Within LDA, rutile TiO₂ with 1 Ti replaced by Ce in a supercell of 16 formula units (stress-free, space group Fmm2, the ideal rutile cell's axes a ≤ b, single domain at 0 K and fixed strain) (remark: the same calculation in r2SCAN+rVV10 missed its lab check; the rutile cell can't hold a distortion that may lower it; a very soft mode makes the permittivity uncertain along one axis; functionals disagree over twofold along one direction; functionals disagree on how polar it is; the cell is polar, so this may be a frozen ferroelectric's response; its symmetry isn't settled; undoped rutile TiO2 comes out much too soft) is found to have a lower bound on the mean static permittivity of 1100, a lower bound on the static permittivity along a of 1000, a lower bound on the static permittivity along b of 1000 and a static k value in the c direction of 2830.